First-principles data

| crystal | space group | system | theory | remark | result | experiment |
|---|---|---|---|---|---|---|
| NbPO$_{5}$ | P4/nmm | - | r²SCAN+SOC | - | calculated widest DOS gap near the Fermi level E$_{F}$ 3.719 eV; calculated gap between the highest occupied and lowest unoccupied levels 3.719 eV | - |
| Ga$_{2}$Se$_{2}$Te | I4$_{1}$md | Sb incorporated on the Se sublattice ($\mathrm{Sb_{Se}}$), on 1 of 12 sublattice sites | PBEsol | - | ΔE$_{sub}$ 1.71 eV | - |
| CoNiAg14 | Cmmm | - | r2SCAN | - | magnetic moment 0.12 μB/atom | - |
| Ta$_{8}$Cr(110) | I4/mmm | film 6.9 angstroms in thickness | r²SCAN+rVV10 | - | vacuum work function 4.98 eV | - |
| Ru$_{4}$FeGa$_{5}$ | P4/mmm | - | HSE06 | doubtful: it includes the strain energy of another functional's geometry | enthalpy of formation -0.35 eV per atom | - |
| Ti2RuRh | Fm-3m | neutral Ru vacancy, 32-atom cell, from the pure elements | PBEsol | - | energy of formation 1.87 eV | - |
| MoN$_{2}$(11$\bar{2}$0) | P$\bar{6}$m2 | film 8.7 angstroms in thickness | r2SCAN | - | surface energy 3.26 J m⁻² | - |
| InGaP$_{2}$(11$\bar{2}$0) | P3m1 | film 6.0 angstroms in thickness | vdW-DF-cx | doubtful: it includes the strain energy of another functional's geometry | surface energy 0.79 J m⁻² | - |
| Ba$_{2}$ScPd$_{4}$Sn$_{3}$ | P$\bar{4}$m2 | neutral vacancy on the Pd sublattice ($\mathrm{V_{Pd}}$) (site 3 of 3), supercell of 30 atoms | r²SCAN+SOC | - | mean density of states in a window of roughly ±0.4 eV centred on E$_{F}$ 0.616 states/eV per atom | - |
| ScSbSe$_{2}$Te | P1 | Br incorporated on the Te sublattice ($\mathrm{Br_{Te}}$) (next to 2 Sb and 1 Sc), on 1 of 6 sublattice sites | r²SCAN+D3(BJ) | - | cell length a 3.954 Å; b lattice parameter 7.181 Å; c-axis lattice parameter 10.20 Å; doped-site bond distance d$_{avg}$, averaged over the 3 nearest neighbours 2.970 Å; ΔV/V (per-atom volumes) -0.238 % | - |
| Mg$_{2}$LaPd | Cmcm | Cd incorporated on the Mg sublattice ($\mathrm{Cd_{Mg}}$), on 1 of 12 sublattice sites | PBEsol+SOC | - | ΔE$_{sub}$ -0.23 eV | - |
| NaBa$_{4}$Ta$_{3}$O$_{12}$ | Im$\bar{3}$m | - | r²SCAN+rVV10 | - | electron band mass 0.81 m_e | - |
| Cu$_{6}$BiAsS$_{8}$ | F$\bar{4}$3m | - | r2SCAN | - | calculated band-gap energy 0.00 eV | - |
| Co2 Cu1 F8 Sr1 (010) | Cmmm | t_film = 10.8 Å | HISS | - | electron affinity χ 4.44 eV | - |
| Y$_{2}$PtIn | P4/mmm | - | rMS-RPBEl | - | calculated band-gap energy 0.00 eV | - |
| Zr$_{2}$NiCu$_{3}$Si$_{4}$ | P$\bar{4}$m2 | Pd incorporated on the Cu sublattice ($\mathrm{Pd_{Cu}}$) (site 1 of 3), on 1 of 12 sublattice sites | PBEsol | - | mean density of states in a window of roughly ±0.4 eV centred on E$_{F}$ 0.279 states/eV per atom | - |
| BaAu2GaGe | P4/nmm | - | r²SCAN+SOC | - | mean density of states in a window of roughly ±0.2 eV centred on E$_{F}$ 0.425 states/eV per atom | - |
| MgCN$_{2}$(110) | I$\bar{4}$2d | film 9.5 angstroms in thickness | HISS | doubtful: the cells may differ in a second way, such as a distortion that only some of them made, so their differences needn't come from the stated change | E$_{vac}$ − E$_{VBM}$ 7.57 eV | - |
| In$_{2}$SbP | P$\bar{4}$m2 | - | PBEsol | - | Debye temperature (elastic) 227.8 K | - |
| NpSb(001) | Fm$\bar{3}$m | film 18.4 angstroms in thickness | r2SCAN | - | surface energy 0.63 J m⁻² | - |
| tetragonal CeC$_{2}$(110) | I4/mmm | film 7.9 angstroms in thickness | r2SCAN | - | vacuum work function 2.62 eV | CeC2 (I4/mmm): work function 2.49 eV |
| Cd$_{2}$Zn$_{3}$S$_{2}$Se$_{3}$ | Imm2 | In incorporated on the Zn sublattice ($\mathrm{In_{Zn}}$) (next to 2 S and 2 Se), on 1 of 9 sublattice sites | BLYP | doubtful: it includes the strain energy of another functional's geometry | ΔE$_{sub}$ 1.22 eV | - |
| BaSr8As6 | R-3 | - | HSE06 | - | calculated widest DOS gap near the Fermi level E$_{F}$ 1.089 eV; calculated gap between the highest occupied and lowest unoccupied levels 1.089 eV | - |
| K3CuC4N4 | R3c | neutral Li interstitial, 24-atom cell, from the pure elements | r2SCAN | - | energy of formation 0.87 eV | - |